[transition-state theory on r²SCAN+rVV10] clean W(110), reaction SiH2(NEt2)2 → SiH(NEt2)2* + H* (SiH2(NEt2)2 = bis(diethylamino)silane) at a full inhibitor layer of (dimethylamino)trimethylsilane (bound by SiMe3(NMe2) → SiC5H14N* + ½ H2; 2.0 per nm²), 10 Pa gas pressure, 1.48 nm² cell (remark: not checked against measurements; from a constrained structure, not a true saddle; the inhibitors move aside, over an unknown barrier; the top may be a constrained point on the way into the layer; with estimated vibrations): log10(r_net / s⁻¹) per site at 150 °C, competing reactions neglected = -3.8, log10(r_net / s⁻¹) per site at 250 °C, competing reactions neglected = -3.6, log10(r_net / s⁻¹) per site at 350 °C, competing reactions neglected = -3.5
[transition-state theory on rev-vdW-DF2//r²SCAN+rVV10] dried amorphous SiO₂ surface exposing strained Si sites (free OH density 1.4 nm⁻²), reaction Ge2H6 → GeH3* + GeH3* (opening one of the surface's Si-O bonds), 10 Pa gas pressure, 1.45 nm² cell (remark: this method missed its lab check on sticking probabilities; one patch of a glass that a learned potential made; the product can fall back, so it assumes a further step that takes 1 s; the slab has a lower form; with estimated vibrations): log10(r_net / s⁻¹) per site at 150 °C, competing reactions neglected = -10.4, log10(r_net / s⁻¹) per site at 250 °C, competing reactions neglected = -9.3, log10(r_net / s⁻¹) per site at 350 °C, competing reactions neglected = -9.8, log10(r_net / s⁻¹) per site at 450 °C, competing reactions neglected = -10.2
[transition-state theory on r²SCAN+rVV10] a-Al₂O₃ with a surface OH coverage of 7.2 per nm², reaction Hf(OiPr)4 → Hf(OiPr)3* + OiPr* (Hf(OiPr)4 = tetraisopropoxohafnium), 10 Pa gas pressure, 2.22 nm² cell (remark: this method missed its lab check on sticking probabilities; a higher saddle may lie on the way; an unconfirmed saddle; includes a surface proton's move; one patch of a glass that a learned potential made; other bonds change too; the product can fall back, so it assumes a further step that takes 1 s; the saddle may be that of another motion; the slab has a lower form; with estimated vibrations): log10(r_net / s⁻¹) per site at 150 °C, competing reactions neglected = 2.2, log10(r_net / s⁻¹) per site at 250 °C, competing reactions neglected = 1.8, log10(r_net / s⁻¹) per site at 350 °C, competing reactions neglected = 1.5, log10(r_net / s⁻¹) per site at 450 °C, competing reactions neglected = 1.0
[transition-state theory on r²SCAN+rVV10] amorphous Si₃N₄ with 4.3×10¹⁴ cm⁻² NH₂ and 4.3×10¹⁴ cm⁻² NH, reaction N-H* + Mo(NMe2)4 → N-Mo(NMe2)3* + HNMe2 (Mo(NMe2)4 = tetrakis(dimethylamido)molybdenum) at a full inhibitor layer of acetic acid (bound by AcOH + NH2* → C2H3O2* + NH3; 4.3 per nm²), 10 Pa gas pressure, 1.16 nm² cell (remark: not checked against measurements; its edge-sharing tetrahedra may be unusually reactive; its electronic state is in doubt; one patch of a glass that a learned potential made; the slab has a lower form; with estimated vibrations): log10(r_net / s⁻¹) per site at 150 °C, competing reactions neglected = -16.6, log10(r_net / s⁻¹) per site at 250 °C, competing reactions neglected = -14.0, log10(r_net / s⁻¹) per site at 350 °C, competing reactions neglected = -12.2
[transition-state theory on optB88-vdW//r²SCAN+rVV10] clean Ru(0001), reaction Hf(MeCp)2Me(OMe) → Hf(MeCp)2(OMe)* + Me* (Hf(MeCp)2Me(OMe) = methoxo(methyl)bis(methylcyclopentadienyl)hafnium) at a full inhibitor layer of butanethiol (bound by BuSH → C4H9S* + ½ H2; 5.7 per nm²), 10 Pa gas pressure, 1.57 nm² cell (remark: not checked against measurements; a surface atom is drawn up, over an unknown barrier; from a constrained structure, not a true saddle; the final products' energy is unknown; the inhibitors move aside, over an unknown barrier; with estimated vibrations): log10(r_net / s⁻¹) per site at 150 °C, competing reactions neglected = -71.2, log10(r_net / s⁻¹) per site at 250 °C, competing reactions neglected = -58.5, log10(r_net / s⁻¹) per site at 350 °C, competing reactions neglected = -49.8